- gaseous NbS⁻, triplet, anion of: niobium monosulfide: ωB97X-D3(BJ) (remark: a ground state's spin is unsure) Hirshfeld charge on the Nb atom -0.42 e, Hirshfeld charge on the S atom -0.58 e, Hirshfeld spin population on the Nb atom 2.06, Hirshfeld spin population on the S atom -0.06
- bare TiN(100), reaction H2 → H* + H* (with one H going to the surface's N), 1.16 nm² cell, gas at 10 Pa: transition-state theory on optB88-vdW//r2SCAN+rVV10 (remark: r2SCAN+rVV10 missed its lab check on barriers; the product can fall back, so it assumes a further step that takes 1 s; with estimated vibrations) log10 of the net rate per site in s⁻¹, ignoring competing reactions (150 °C) -19.1, log10 of the net rate per site in s⁻¹, ignoring competing reactions (250 °C) -17.4, log10 of the net rate per site in s⁻¹, ignoring competing reactions (350 °C) -16.3, log10 of the net rate per site in s⁻¹, ignoring competing reactions (450 °C) -15.4
- gaseous IrCp(C2H4), name: (cyclopentadienyl)(ethylene)iridium: ωB97M-V//ωB97X-D3(BJ) change in the cation's energy on relaxing from the neutral's geometry -0.35 eV, change in the anion's energy on relaxing from the neutral's geometry -0.24 eV
- clean (0001) surface of ruthenium, (benzene)(1,3-cyclohexadiene)ruthenium adsorbed on a full inhibitor layer of bis(dimethylamino)dimethylsilane (bound by SiMe2(NMe2)2 → SiC6H17N2* + ½ H2; 1.9 per nm²), cell footprint 1.57 nm², gas pressure set to 10 Pa: transition-state theory on rev-vdW-DF2//r2SCAN+rVV10 (remark: not checked against measurements; with estimated vibrations) log10 of the equilibrium fractional coverage by the intact molecule, ignoring reactions (250 °C) -8.6
- Si dangling bond (backed by three O) with added OH near the interface of SiO2 on Si(001), a-SiO2 side of interface 1, d = 3.1 Å: r2SCAN meta-GGA (remark: one site in one model; the site was built around H, so may be tight; a lower structure may be missing; not checked against measurements) binding energy (positive if bound) relative to a free OH radical (charge 0 before and after) 6.17 eV, binding energy (positive if bound) relative to a free OH radical (Fermi level at the VBM of Si) 6.17 eV, binding energy (positive if bound) relative to a free OH radical (Fermi level at mid-gap of Si) 6.17 eV, binding energy (positive if bound) relative to a free OH radical (Fermi level at the CBM of Si) 6.17 eV
- amorphous organosilica (SiCOH) with a quarter of its siloxane linkages replaced by Si-CH2-Si (represented by Si32C16O48H32), reaction Si-C + NH3 → Si-NH2 + H-C of one molecule with one Si-C bond, reactant complex at a single typical site: bond length 1.87 Å, Si under attack with 2 O and 2 C neighbors, departing C with 2 H and 2 Si neighbors at 109°, 110° and 111° to the bond: r2SCAN+rVV10 (remark: the glass is a bond-switching model) distance from the attacked Si to the leaving C 1.87 Å, distance from the attacked Si to the molecule's N 4.24 Å, distance from the molecule's N to the transferred H 1.02 Å, distance from the leaving C to the transferred H 3.65 Å
- reaction Co(iPr-dad)2(g) + SiH4(g) → CoSi(s) + 2 CH3CH(CH3)NCCHNC(CH3)CH3(g) + 4 H2(g), iPr-dad: 1,4-diisopropyl-1,4-diazabutadiene: r2SCAN+rVV10//rev-vdW-DF2 (remark: this method missed its lab check, putting depositions too far uphill) electronic reaction energy 3.12 eV, reaction free energy with each gas at 1 bar (200 °C) -0.36 eV, reaction free energy with each gas at 1 bar (300 °C) -0.96 eV, reaction free energy with each gas at 1 bar (400 °C) -1.57 eV
- HfN (Fm-3m, #225), nickel incorporated on the hafnium sublattice (NiHf): RPBE on r2SCAN geometries (remark: not checked against measurements) solution energy (against bulk Ni and bulk Hf) 2.66 eV
- gas-phase dissociative ionization e⁻ + CF3CF=CHF → CHF=CF + CF3⁺ + 2 e⁻, parent molecule: (Z)-1,2,3,3,3-pentafluoropropene: r2SCAN-D4//ωB97X-D3(BJ) thermochemical threshold energy at 0 K 13.47 eV
- Si, boron–zinc defect pair (BSi–ZnSi), M_tot = 1 μ_B at q = 0, M_tot = 0 μ_B at q = -1: DD-r2SCAN (remark: the spin is unsure; such values missed their lab check) effective phonon energy (charge 0, along the 0/-1 configuration coordinate) 23 meV, relaxation energy (charge -1, from the geometry of charge 0) 0.12 eV, Huang Rhys factor (charge -1, from the geometry of charge 0) 4.4, effective phonon energy (charge -1, along the 0/-1 configuration coordinate) 27 meV, emission width at 0 K (electron capture at charge 0) 0.14 eV
- polar orthorhombic (Pca21) HfO2 with Gd on 12.5% of the cation sites, Ge on 6.25% of the cation sites and compensating vacancies on 3.12% of the O sites, stress-free, one quasi-random Hf26Gd4Ge2O62 cell, single domain, axis 1 the long one and 3 along the polarization as counted from fluorite: r2SCAN meta-GGA (remark: not checked against measurements) piezoelectric constant d33 -1.1 pm/V, piezoelectric constant d31 -0.3 pm/V, piezoelectric constant d32 -1.4 pm/V, piezoelectric constant d15 3.0 pm/V, piezoelectric constant d24 15.2 pm/V, piezoelectric constant d33,f of a clamped film (along c) -1.74 pm/V
- fcc Cu(111) / one sheet of 2H-TaS2 / fcc Cu(111) junction, listed from the bottom up, matched at 12:7:12 surface cells, strained by up to 0.4%, each crystal's close-packed rows turned from the last one's by 11° then 11°, the two leads aligned, taking the sheet's zigzag rows: r2SCAN + Landauer transport (remark: this method missed its lab check on sharp joins of pure metals; an idealized interface) specific resistance 7.70 fΩ m², mean electron reflection probability 89.6 %, Landauer conductance per area 0.1164 ×10¹⁵ S/m²
- SiH3N(C(CH3)(NCH3))(CH3) on NiSi(111) with mixed Ni–Si termination: rev-vdW-DF2 (remark: this method missed its lab check on binding energies; some starts fell apart, so it may be short-lived) harmonic free energy of adsorption at 10 Pa (200 °C) -0.68 eV, harmonic free energy of adsorption at 10 Pa (300 °C) -0.33 eV, harmonic free energy of adsorption at 10 Pa (400 °C) 0.02 eV
- a-InGaZnO (In:Ga:Zn = 4:2:3), In atom (with a share of the trapped electrons; neighbours O at 2.17, 2.21 and 2.27 Å; nearest metal In at 2.89 Å; 3.73 Å from the defect) at interstitial H (charge -1; as a hydroxyl; nearest metals Zn at 2.4 Å, Zn at 2.4 Å, Ga at 2.5 Å, Zn at 2.6 Å and Ga at 2.8 Å): LAK ΔSCF on r2SCAN geometries (remark: not checked against measurements; a learned potential made the glass; it may ionize in a larger cell; metals trap two of the electrons, and in HSE06 such forms are almost never as stable as charge +1; without the cell's charged background, about 0.2 eV higher per unit of positive charge) core-level In 3d binding-energy shift (relative to its element's mean in the defect-free film) -0.30 eV
- Co(0001) with an adatom, reaction Co(PF3)* + PF3(g) → Co(PF3)2* at the added Co atom (originally bonded to 3 Co), 1.31 nm² cell: r2SCAN+rVV10 (remark: not checked against measurements; a state may be metastable) reaction energy of the ligand's uptake -1.62 eV
- Si0.5Ge0.5(100)-(2×1), with one H on each dimer atom, O atom (in CH3O2; bonded to C, and to Si of the surface) of reacted HCOOH (turned into CH3O2 (with H from the slab, on Si)), coverage 0.82 per nm²: HSE06 ΔSCF on r2SCAN+rVV10 geometries (remark: not checked against measurements; one random arrangement of the alloy; other products may be lower) core-level O 1s binding-energy shift (relative to O bonded to C in gaseous HCOOH) -2.60 eV
- amorphous InGaZnO4, O atom (of a hydroxyl; neighbours Zn at 1.99 Å (which has 4 O), Zn at 2.00 Å (4 O), In at 2.32 Å (4 O); H at 0.972 Å; 0.97 Å from the defect) at interstitial H (charge -1; as a hydroxyl; nearest metals Zn at 2.3 Å, Zn at 2.5 Å, Zn at 2.6 Å, In at 2.7 Å and Ga at 3.3 Å): LAK ΔSCF on r2SCAN geometries (remark: a learned potential made the glass; it may ionize in a larger cell; metals trap two of the electrons, and in HSE06 such forms are almost never as stable as charge +1; without the cell's charged background, about 0.2 eV higher per unit of positive charge) core-level O 1s binding-energy shift (relative to its element's mean in the defect-free film) 1.08 eV
- glassy Al2O3, reaction Al-O + H2O → Al-OH + H-O of one molecule with one Al-O bond, TS for attack on Al at one typical site: 1.79 Å bond, Al with 4 O neighbors, leaving O with 3 Al neighbors, angles to the bond 125° and 134°: r2SCAN+rVV10 (remark: a learned potential made the glass; other bonds change too; the attacked bond doesn't fully break) imaginary wavenumber with the rest of the glass held still 490 cm-1, distance from the attacked Al to the leaving O 1.91 Å, distance from the attacked Al to the molecule's O 1.93 Å, distance from the molecule's O to the transferred H 2.45 Å, distance from the leaving O to the transferred H 0.98 Å
- aqueous Ge(OSiH3)(SiH3)2-SiH3 + HO2⁻ reaction (oxidation at the Ge–Si bond, cluster model of SiGe under native oxide), 3 more waters included explicitly, 1 mol dm⁻³ etchant, oxidation proceeds stepwise: r2SCAN-D4/SMD//B3LYP-D4 (remark: this method missed its lab check; the change with temperature is unreliable; ωB97M-V's barriers for Ge and SiGe are far above those from measured etch rates) log10 of the Eyring rate per bond in s⁻¹ (80 °C, 1 mol/L of etchant) 8.6
- splitting of a free IrF(CO)3 molecule into neutral Ir(CO)3 and F fragments: PBE0-D3(BJ)//ωB97X-D3(BJ) (remark: not checked against measurements) bond dissociation energy at 0 K 4.53 eV
- gas-phase reaction SbH2(OiPr) → SbH2(OH) + propene: CCSD(T)//PBE0-D3(BJ) (remark: not checked against measurements) reaction enthalpy at 298 K 64.0 kJ/mol
- gaseous MoF4(NCO), name: tetrafluoro(isocyanato)molybdenum: ωB97M-V//ωB97X-D3(BJ) (remark: not checked against measurements) adiabatic electron affinity 3.68 eV
- α-quartz SiO2 (P3221), N on O's site next to N on O's site, charge -1, spin 1/2, about C1 symmetry, nucleus: Si with 3 O at 1.63 Å and 1 N at 1.67 Å, 1.67 Å from the atom with the most spin: DD-PBE0 on HSE06 geometries (remark: HSE06, which gave the structure, may spread the hole too far; the isotropic part lacks core polarization) isotropic ²⁹Si hyperfine coupling a 34.0 MHz, axial ²⁹Si hyperfine coupling b (A∥ = a + 2b) -1.66 MHz
- unimolecular decomposition SiOF⁻ → O⁻ + SiF in vacuum: ωB97M-V//ωB97X-D3(BJ) (remark: not checked against measurements) dissociation energy at 0 K 7.12 eV
- 4H-SiC, nickel interstitial (Ni_{i}), 4H phase, charge q = 0: HSE06 hybrid DFT (remark: from a small supercell, whose images affect the defect strongly) distance from Ni to C (the 3 nearest C) 1.97 Å, stretching force constant between Ni and C (the 3 nearest C) 10.1 eV/Å², distance from Ni to C (the 4th nearest C) 1.98 Å, stretching force constant between Ni and C (the 4th nearest C) 9.5 eV/Å², distance from Ni to Si (the 6 nearest Si) 2.25 Å, stretching force constant between Ni and Si (the 6 nearest Si) 4.7 eV/Å²
- monoclinic Ga2O3, silicon–vacancy defect pair (SiGa–VGa), charge -1, spin 1/2, on the Ga site with 4 O at a mean 1.84 Å and the Ga site with 4 O at a mean 1.84 Å, about Cs symmetry, nucleus: Ga with 6 O at 1.91 to 2.05 Å, 2.05 Å from the atom with the most spin, mean of 2 alike: DD-PBE0 on HSE06 geometries (remark: this charge is never the stable one; the isotropic part lacks core polarization) isotropic ⁶⁹Ga hyperfine coupling a -83.1 MHz, axial ⁶⁹Ga hyperfine coupling b (A∥ = a + 2b) 1.33 MHz
- a-InGaZnO (In:Ga:Zn = 1:1:4), O atom (bonded to 1 Ga and 3 Zn; 3.09 Å from the defect) at interstitial H (charge +1; as a hydroxyl; nearest metals Zn at 2.3 Å, Ga at 2.4 Å, Ga at 2.7 Å, Zn at 2.8 Å and Zn at 3.2 Å): LAK on r2SCAN geometries (remark: such values missed their lab check; a learned potential made the glass; includes a lasting rearrangement of the glass) quadrupole coupling C_Q of ¹⁷O -2.40 MHz
- monoclinic HfO2 (P21/c), Pd on Hf's site, net spin 0 μB at charge -2 and 1 μB at charge -3: HSE06 hybrid DFT (remark: the host also self-traps holes; such values missed their lab check) emission width at 0 K (hole capture at charge -3) 0.60 eV
- a-TiO2 with a surface OH coverage of 4.1 per nm², reaction [C2H3O2]* + HfCl4 → Cl* + [C2H3O2]HfCl3* at a full inhibitor layer of acetic acid (bound by AcOH + OH* → C2H3O2* + H2O; 4.1 per nm²), less one molecule per cell,, A = 1.46 nm² per cell: r2SCAN+rVV10 (remark: one patch of a glass that a learned potential made) Bader charge of the reacting Ti atom at the transition state 2.26 e, Bader charge of the reacting O atom at the transition state -1.28 e, Bader charge of the reacting Hf atom at the transition state 2.56 e, Bader charge of the reacting Cl atom at the transition state -0.62 e
- Pca2₁ ZrO2 with 6.25% Gd on cation sites, compensated by vacancies on 1.56% of O sites, (001) film, +2% biaxial strain, Zr30Gd2O63 SQS cell, single domain, axis 1 = long axis, axis 3 ∥ P (fluorite reference): r2SCAN+rVV10 (remark: not checked against measurements) elastic constant C44 73 GPa, elastic constant C55 62 GPa, elastic constant C66 90 GPa
- crystalline AlF3 (R-3c), etch reaction AlF3(s) + THF(g) → AlF3(THF)(g): RPBE//r2SCAN+rVV10 (remark: only r2SCAN+rVV10 has a lab check's verdict) overall reaction energy per atom removed 0.57 eV
- GaN, gold interstitial (Au_{i}), total spin moment of 0 μB in the +1 charge state and 1 μB in the 0 charge state, with a metastable structure in the +1 charge state: DD-r2SCAN (remark: one vibration describes it poorly; from an extrapolated curve; such barriers missed their lab check, and real ones can be far lower) Marcus capture barrier (electron capture at charge +1) 0.06 eV, Marcus capture barrier (hole capture at charge 0) 0.99 eV